First-principles data

r2SCAN meta-GGA gives Cu6NbVSe8 (P-42m, #111) an avg. Bader vol. (Cu) of 14.8 Å³, an avg. Bader vol. (Nb) of 14.0 Å³, an avg. Bader vol. (V) of 10.2 Å³ and an avg. Bader vol. (Se) of 30.3 Å³.